Calculated properties

scandium sesquioxide (space group Pbcn, orthorhombic) by DFT (PBEsol) => electron effective mass 1.36 m₀
Cu2C3S3 (space group P-1, triclinic), under 12 GPa pressure by DFT (PBEsol) => theoretical band gap Eg 0.00 eV
H8NC3Cl (space group P2_1/c, monoclinic), uniaxial [010] strain of +2.4% by r2SCAN+D3(BJ)-ATM => total (electronic + ionic) dielectric constant 4.0
Cs2SCl2Br4 (space group I4/mmm, tetragonal) by hybrid DFT (HSE06) => mean atomic volume 34.7 Å³/atom
ZrNbSe2Te2 (space group C2/m, monoclinic) by optB88-vdW => formation energy per atom -0.93 eV/atom
titanium aluminum nitride Ti7AlN2 (space group Fm-3m, cubic) by DFT (PBEsol) => bulk elastic modulus 174 GPa
barium hafnium zirconium arsenide Ba3HfZr2As6 (space group C2/m, monoclinic) by BEEF-vdW => formation energy per atom -1.07 eV/atom
zinc monoxide (space group R3m, rhombohedral), (10-10)-plane biaxial strain: -1% by DFT (r2SCAN) => electron effective mass 0.18 m₀; vs expt.: unstrained ZnO (P63mc): electron mass = 0.28 m_e (density-of-states)